Crystal, System, Theory, Remark, Lower limit of log10 of the uptake rate on Ru(0001) over that on SiOCH (250 °C), Lower limit of log10 of the uptake rate on Ru(0001) over that on SiOCH (350 °C), Upper limit of log10 of the uptake rate on Ru(0001) over that on SiOCH (250 °C), Upper limit of log10 of the uptake rate on Ru(0001) over that on SiOCH (350 °C)
pristine Ru(0001) against a methylated amorphous SiO2 model of SiOCH bearing 2.8 Si-CH3 and 1.4 OH groups per nm², "initial uptake of tricarbonyl(trimethylenemethane)ruthenium after the inhibitor benzenethiol (100 Pa; a full layer wherever it stays), P_prec = 10 Pa", transition-state theory on r2SCAN+rVV10 (no better than guessing on published processes), "this method missed its lab check on sticking probabilities; first steps on ideal surfaces, not a film's selectivity; one patch of a glass that a learned potential made; the limits are for a further step that takes 1 s or no time; the slab may have a lower form; this approach missed its lab check on selectivity; uptake on Ru(0001) is rough; uptake on SiOCH may be too low", -1.5, -1.3, -0.1, 2.1